* hexagonal lithium iodate: DFT-PBE unit-cell edge length a 5.535 angstrom, c-axis lattice parameter 5.305 angstrom [lab value: a = 5.481 Å]